* CoPt₄ (space group R3̄m, #166): r2SCAN + spin-orbit coupling orbital moments (spins along a, Co) 0.044 μB
* corkite (Fe₃H₆O₁₄PPbS), at T = 300 K: r2SCAN+U heat capacity weighted anharmonic linewidth percent of frequency 3.8